We ran r2SCAN+rVV10 on the (10-13) surface of LuMg2S3 (space group P-3m1) and found that its surface energy is 0.81 J/m².
We ran r2SCAN on a β-SnWO₄(201) slab and found that its surface energy is 0.26 J/m².